C_B(0,0) C_B(0,1) C_B(1,1) C_N(0,0) C_N(1,0) C_N(1,1) defect in hBN under (−1, −1)% strain
functional: ΔSCF with r2SCAN
triplet energy relative to the ground state: 1.35 eV